According to r2SCAN, Y<sub>2</sub>ZnS<sub>4</sub> (Pnma) has a r²SCAN bandgap excluding SOC of 2.77 eV.
At the r2SCAN level, ZnSnTeO6 (P321) shows a per-atom electron population of the occupied Te(5s) states of 0.7, a VBM-referenced center of mass of the occupied Te 5s partial DOS of -9.44 eV, a per-atom electron population of the occupied Te(5p) states of 1.2, a VBM-referenced center of mass of the occupied Te 5p partial DOS of -5.19 eV, a per-atom electron population of the occupied O(2p) states of 5.1 and a VBM-referenced center of mass of the occupied O 2p partial DOS of -2.43 eV.
At the r2SCAN level, La<sub>5</sub>Co<sub>2</sub>Au<sub>2</sub> (P-1) shows a V/N of 26.5 A^3/atom.
According to r2SCAN+U shifted to the HSE06 gap, Fe<sub>2</sub>TiO<sub>4</sub> (iron orthotitanate) (P2<sub>1</sub>) has a computed absorption threshold measured from the band-gap energy of 0.03 eV, a direct optical absorption onset E<sub>onset</sub> at 10 μm⁻¹ of 2.88 eV, a direct absorption coefficient at 589 nm of 0.00 per μm and an ideal PCE at 0.5 μm absorber thickness (direct transitions only) of 15.8 %.
At the r2SCAN shifted to the HSE06 gap level, MgNb<sub>2</sub>Co<sub>3</sub>Sb<sub>3</sub> (Cc) shows a computed absorption threshold measured from the band-gap energy of 0.23 eV, a direct optical absorption onset E<sub>onset</sub> at 10 μm⁻¹ of 2.01 eV, a direct absorption coefficient at 589 nm of 21 per μm and an ideal PCE at 0.5 μm absorber thickness (direct transitions only) of 24.4 %.
At the r2SCAN level, InSnO<sub>2</sub> (R-3m) shows a R at λ = 450 nm of 45 %, a R at λ = 550 nm of 62 %, a R at λ = 633 nm of 66 % and a R at λ = 650 nm of 66 %.
According to r2SCAN+rVV10, RbLiPaS3 (P21/m) has a V/N of 27.1 A^3/atom.
At the HSE06 level, Ni<sub>2</sub>PdNpO<sub>8</sub> (Cmmm) shows a computed minimum direct energy gap of 0.86 eV.
At the r2SCAN level, Sr<sub>2</sub>Ni<sub>3</sub>CuSn<sub>4</sub> (P-4m2) shows a R at λ = 450 nm of 40 %, a R at λ = 550 nm of 47 %, a R at λ = 633 nm of 55 % and a R at λ = 650 nm of 57 %.
At the r2SCAN level, SnSi<sub>2</sub>As<sub>4</sub> (P-42m) shows a per-atom electron population of the occupied As(4p) states of 3.5 and a VBM-referenced center of mass of the occupied As 4p partial DOS of -3.20 eV.
According to r2SCAN shifted to the HSE06 gap, Na<sub>2</sub>AgF<sub>4</sub> (P2<sub>1</sub>/c) has a direct optical absorption onset E<sub>onset</sub> at 1 μm⁻¹ of 3.13 eV, a computed absorption threshold measured from the band-gap energy of 0.07 eV, a direct optical absorption onset E<sub>onset</sub> at 10 μm⁻¹ of 5.19 eV, a direct absorption coefficient at 589 nm of 0.00 per μm and an ideal PCE at 0.5 μm absorber thickness (direct transitions only) of 0.5 %.
According to r2SCAN+U, Na<sub>2</sub>NpO<sub>3</sub> (C2/m) has a ΔE<sub>hull</sub> of 0.0 meV/atom and a mass per unit volume of 6.44 g/cm³.
At the r2SCAN level, the 121Sb Mössbauer resonance in Pd<sub>5</sub>AlSb (P4/mmm) shows a Sb IS vs. InSb of 0.81 mm/s, a Sb quadrupole coupling constant of 0.84 mm/s, a Sb-site V<sub>zz</sub> of -1.93 ×10²¹ V/m² and a (V<sub>xx</sub> − V<sub>yy</sub>)/V<sub>zz</sub> at the Sb site of 0.00.
At the r2SCAN+rVV10 level, Rb<sub>3</sub>Tl<sub>2</sub>Br<sub>5</sub> (C2/m) shows a V/N of 38.4 A^3/atom.
According to GW (G0W0@r2SCAN), KIn<sub>5</sub>S<sub>8</sub> (C2/m) has a computed energy band gap of 2.52 eV.
At the r2SCAN level, Ba<sub>12</sub>Zn<sub>6</sub>Al (Im-3) shows a Zn–Zn nearest-neighbor distance of 2.53 Å, a minimum Ba–Zn interatomic distance of 3.41 Å and a minimum Ba–Al interatomic distance of 4.08 Å.